Calculated properties

| compound | space group | method | result |
|---|---|---|---|
| AuPt2Zn6 | C2/m | r²SCAN | ΔE_f -0.37 eV per atom |
| CuMnPdPt | F-43m | r²SCAN | ΔE_f -0.41 eV per atom |
| Mg4Cu2In5 | P2/m | r²SCAN | density of states at the Fermi level 0.32 per eV per atom |
| Br4IK | I4/mcm | r2SCAN+rVV10 shifted to the HSE06 gap | zero-frequency electronic refractive index 2.34; optical permittivity ε_opt 5.50; refractive index at 589 nm 2.74; optical anisotropy Δn in the long-wavelength limit 0.452; optical anisotropy Δn (589 nm) 0.684; threshold energy for direct absorption of 1 per micrometer 2.66 eV |